I4/mmm Y2BiO2(001) on Pc Ag2ZnSiS4(010); r2SCAN+rVV10 with HSE06 band edges (remark: this method failed a lab check: a barrier's change between two metals on one substrate); electron barrier 0.25 eV; hole barrier 2.73 eV
LaCd(110)/Dy₂O₃(110) interface; r2SCAN+rVV10 with HSE06 band edges (remark: this method failed a lab check: a barrier's change between two metals on one substrate; 4f levels left out); electron barrier 0.83 eV; hole barrier 4.66 eV